First-principles data

According to r²SCAN+rVV10, the reaction Ga(C2H5)3(g) + NH2* → NH(Ga(C2H5)2)* + C2H6(g) (exchange with a surface group; the two bonds swap partners) at a surface In atom on otherwise uncovered (10-10) surface of InN (H on an adjacent N, 1.61 nm² surface cell) (remark: other bonds change too; the surface rearranged as it relaxed) has a length of the new Ga-N bond in the product of 1.79 Å.